Calculated properties

Boltzmann equation in r2SCAN+rVV10 run on ZrGeTe4 (Cmc21) finished: share of the lattice thermal conductivity that is tunnelling between modes at 300 K by the Boltzmann equation in r2SCAN = 1.00 %, ratio of the lattice thermal conductivity in r2SCAN with dispersion forces at 300 K in the best direction to that in the worst = 7.23, lattice thermal conductivity in its worst direction at 300 K by the Boltzmann equation in r2SCAN = 1.03 W/(m K), mean width of the phonons, as a share of their frequency, in r2SCAN with dispersion forces at 300 K = 1.3 %, mean lattice thermal conductivity at 300 K by the Boltzmann equation in r2SCAN = 3.71 W/(m K)
Boltzmann equation in r2SCAN run on beta-Al₂O₅Ti (#63) finished: share of the lattice thermal conductivity that is tunnelling between modes at 300 K by the Boltzmann equation in r2SCAN = 6.80 %, ratio of the best direction's lattice thermal conductivity to the worst's at 300 K by the Boltzmann equation in r2SCAN = 1.17, lattice thermal conductivity in its worst direction at 300 K by the Boltzmann equation in r2SCAN = 11.27 W/(m K), mean width of the phonons, as a share of their frequency, at 300 K by the Boltzmann equation in r2SCAN = 2.40 %, mean lattice thermal conductivity at 300 K by the Boltzmann equation in r2SCAN = 12.29 W/(m K), mean lattice thermal conductivity in r2SCAN at 300 K in grains of 20 nm = 4.68 W/(m K); vs observed: thermal conductivity = 2 W/(m K) (tialite, ceramic, sintered at 1500 C, density only 2.9-3.0 g/cm3)
Boltzmann equation in r2SCAN+rVV10 run on MgSeTeZn (#160) finished: share of the lattice thermal conductivity that is tunnelling between modes at 300 K by the Boltzmann equation in r2SCAN = 0.00 %, ratio of the best direction's lattice thermal conductivity to the worst's at 300 K by the Boltzmann equation in r2SCAN = 1.37, lattice thermal conductivity in its worst direction at 300 K by the Boltzmann equation in r2SCAN = 11.01 W/(m K), mean width of the phonons, as a share of their frequency, at 300 K by the Boltzmann equation in r2SCAN = 0.90 %, mean lattice thermal conductivity in r2SCAN with dispersion forces at 300 K = 13.7 W/(m K)
Boltzmann equation in r2SCAN+rVV10 run on Sr2Cu2ZrS5 (C2/m) finished: share of the lattice thermal conductivity that is tunnelling between modes at 300 K by the Boltzmann equation in r2SCAN = 9.80 %, ratio of the best direction's lattice thermal conductivity to the worst's at 300 K by the Boltzmann equation in r2SCAN = 2.24, lattice thermal conductivity in its worst direction at 300 K by the Boltzmann equation in r2SCAN = 1.49 W/(m K), mean width of the phonons, as a share of their frequency, at 300 K by the Boltzmann equation in r2SCAN = 3.40 %, mean lattice thermal conductivity at 300 K by the Boltzmann equation in r2SCAN = 2.16 W/(m K), mean lattice thermal conductivity in r2SCAN with dispersion forces at 300 K in grains of 20 nm = 1.28 W/(m K)
Boltzmann equation in r2SCAN run on ferroelectric orthorhombic HfO₂ finished: share of the lattice thermal conductivity that is tunnelling between modes at 300 K by the Boltzmann equation in r2SCAN = 3.39 %, ratio of the best direction's lattice thermal conductivity to the worst's at 300 K by the Boltzmann equation in r2SCAN = 1.20, lattice thermal conductivity in its worst direction at 300 K by the Boltzmann equation in r2SCAN = 10.26 W/(m K), mean width of the phonons, as a share of their frequency, at 300 K by the Boltzmann equation in r2SCAN = 1.66 %, mean lattice thermal conductivity at 300 K by the Boltzmann equation in r2SCAN = 11.02 W/(m K), mean lattice thermal conductivity in r2SCAN at 300 K in grains of 20 nm = 4.52 W/(m K); vs observed: HfO2 (phase not stated): thermal conductivity = 1.1 W/(m K) (298 K)
Boltzmann equation in r2SCAN run on orthorhombic La₂O₅Ti finished: share of the lattice thermal conductivity that is tunnelling between modes at 300 K by the Boltzmann equation in r2SCAN = 20.32 %, ratio of the best direction's lattice thermal conductivity to the worst's at 300 K by the Boltzmann equation in r2SCAN = 2.28, lattice thermal conductivity in its worst direction at 300 K by the Boltzmann equation in r2SCAN = 1.91 W/(m K), mean width of the phonons, as a share of their frequency, at 300 K by the Boltzmann equation in r2SCAN = 4.48 %, mean lattice thermal conductivity in r2SCAN at 300 K = 2.78 W/(m K)
Boltzmann equation in r2SCAN run on Y3GaO6 (Cmc21) finished: share of the lattice thermal conductivity that is tunnelling between modes at 300 K by the Boltzmann equation in r2SCAN = 7.74 %, ratio of the best direction's lattice thermal conductivity to the worst's at 300 K by the Boltzmann equation in r2SCAN = 1.66, lattice thermal conductivity in r2SCAN at 300 K in the worst direction = 4.37 W/(m K), mean width of the phonons, as a share of their frequency, at 300 K by the Boltzmann equation in r2SCAN = 1.81 %, mean lattice thermal conductivity at 300 K by the Boltzmann equation in r2SCAN = 5.73 W/(m K)
Boltzmann equation in r2SCAN run on CaCdS₄Zn₂ (#121) finished: share of the lattice thermal conductivity that is tunnelling between modes at 300 K by the Boltzmann equation in r2SCAN = 3.77 %, ratio of the best direction's lattice thermal conductivity to the worst's at 300 K by the Boltzmann equation in r2SCAN = 1.39, lattice thermal conductivity in r2SCAN at 300 K in the worst direction = 3.58 W/(m K), mean width of the phonons, as a share of their frequency, at 300 K by the Boltzmann equation in r2SCAN = 1.90 %, mean lattice thermal conductivity at 300 K by the Boltzmann equation in r2SCAN = 4.50 W/(m K)
Boltzmann equation in r2SCAN run on SrCu2GeSe4 (Ama2) finished: share of the lattice thermal conductivity that is tunnelling between modes at 300 K by the Boltzmann equation in r2SCAN = 15.03 %, ratio of the best direction's lattice thermal conductivity to the worst's at 300 K by the Boltzmann equation in r2SCAN = 1.48, lattice thermal conductivity in its worst direction at 300 K by the Boltzmann equation in r2SCAN = 1.00 W/(m K), mean width of the phonons, as a share of their frequency, at 300 K by the Boltzmann equation in r2SCAN = 4.41 %, mean lattice thermal conductivity at 300 K by the Boltzmann equation in r2SCAN = 1.31 W/(m K)
Boltzmann equation in r2SCAN run on Zn3Al2S6 (R3) finished: share of the lattice thermal conductivity that is tunnelling between modes at 300 K by the Boltzmann equation in r2SCAN = 1.11 %, ratio of the best direction's lattice thermal conductivity to the worst's at 300 K by the Boltzmann equation in r2SCAN = 1.07, lattice thermal conductivity in r2SCAN at 300 K in the worst direction = 10.7 W/(m K), mean width of the phonons, as a share of their frequency, at 300 K by the Boltzmann equation in r2SCAN = 1.21 %, mean lattice thermal conductivity at 300 K by the Boltzmann equation in r2SCAN = 11.23 W/(m K)
Boltzmann equation in r2SCAN run on ordered Sr₀.₅Ca₀.₅P (#189) finished: share of the lattice thermal conductivity that is tunnelling between modes at 300 K by the Boltzmann equation in r2SCAN = 4.00 %, ratio of the best direction's lattice thermal conductivity to the worst's at 300 K by the Boltzmann equation in r2SCAN = 1.09, lattice thermal conductivity in its worst direction at 300 K by the Boltzmann equation in r2SCAN = 5.10 W/(m K), mean width of the phonons, as a share of their frequency, at 300 K by the Boltzmann equation in r2SCAN = 1.50 %, mean lattice thermal conductivity at 300 K by the Boltzmann equation in r2SCAN = 5.25 W/(m K), mean lattice thermal conductivity in r2SCAN at 300 K in grains of 20 nm = 2.19 W/(m K)
Boltzmann equation in r2SCAN run on La₂SeSn (#141) finished: share of the lattice thermal conductivity that is tunnelling between modes at 300 K by the Boltzmann equation in r2SCAN = 2.05 %, mean width of the phonons, as a share of their frequency, at 300 K by the Boltzmann equation in r2SCAN = 0.70 %